Simulation summary

- surface reaction AlH₂F_ads → AlHF_ads + H_ads on single-crystal Rh(111): r²SCAN+rVV10//rev-vdW-DF2 (remark: the same calculation in rev-vdW-DF2 missed its lab check; a bond is so stretched that an adsorbate may be little more than its pieces; the slab's lower magnetic state isn't used) activation barrier from the adsorbed reactant 0.04 eV
- the reaction Al(Me-amd)I2* → AlI2* + Me-amd* on Al/Co-terminated CoAl(110), Me-amd: N,N'-dimethylacetamidinate: RPBE//rev-vdW-DF2 (remark: an adsorbate has partly split; close to its periodic image, so may depend on the cell's size; only an estimate, as no saddle converged; further bonds break past the saddle) activation barrier from the adsorbed reactant 3.28 eV
- the reaction Al(C2H5)(MeCp)* → Al(C2H5)* + (MeCp)* on Al/Sc-terminated Al3Sc(111): r²SCAN+rVV10//rev-vdW-DF2 (remark: the same calculation in rev-vdW-DF2 missed its lab check) activation barrier from the adsorbed reactant 0.03 eV
- the reaction Ti(N(CH3)2)2(Cp)* → Ti(N(CH3)2)2* + (Cp)* on Al-terminated γ-TiAl(110): r²SCAN+rVV10//rev-vdW-DF2 (remark: the same calculation in rev-vdW-DF2 missed its lab check; the saddle has no imaginary mode on a rigid slab; DFT didn't follow the whole path; the slab's lower magnetic state isn't used) activation barrier from the adsorbed reactant 1.55 eV